DFT results

ordered Ge$_{0.9}$Si$_{0.1}$ in R3m, rhombohedral, (0001) plane strained biaxially by -2.4% by DFT (PBEsol) -> energy relative to the unstrained cell 14.54 meV/atom, mean in-plane stress, positive in tension -4.539 GPa
Si6GeC5 in P31m, +3% uniaxial strain along [11-20], other dimensions held by PET-MAD-S 1.6+D3(BJ) (machine-learned potential) -> energy relative to the unstrained cell 12.68 meV/atom, uniaxial stress, positive in tension 11.31 GPa
ordered Sn$_{0.5}$Ge$_{0.5}$ in P3m1, trigonal, [0001] axis strained by -3.6%, remaining dimensions unchanged by GFN1-xTB (tight binding) -> energy relative to the unstrained cell 12.69 meV/atom, uniaxial stress, positive in tension -3.828 GPa
BaCaTi$_2$O$_6$ in Fm$\bar{3}$m, cubic, (111) plane strained biaxially by +0.75% by DFT (PBEsol) -> energy relative to the unstrained cell 1.516 meV/atom, mean in-plane stress, positive in tension 2.789 GPa
cubic boron nitride, (111) plane strained biaxially by -1.5% by DFT (PBEsol) -> energy relative to the unstrained cell 9.214 meV/atom, mean in-plane stress, positive in tension -17.07 GPa
Pb3CdSe2Te2 in R3m, +0.75% shear strain between [11-20] and [1-100] by GFN1-xTB (tight binding) -> energy relative to the unstrained cell 0.142 meV/atom, shear stress 0.212 GPa
ordered Zr$_{0.75}$Ti$_{0.25}$O$_2$ in C222, orthorhombic, (100) plane strained biaxially by -1.5% by MACE-MPA-0 (machine-learned potential) -> energy relative to the unstrained cell 3.706 meV/atom, mean in-plane stress, positive in tension -2.813 GPa
lanthanum yttrium oxide (LaYO$_3$) in P3m1, trigonal, ε$_{biax}$ = -3.6% in the (0001) plane, all other strains zero by rev-vdW-DF2 -> energy relative to the unstrained cell 48.22 meV/atom, mean in-plane stress, positive in tension -15.33 GPa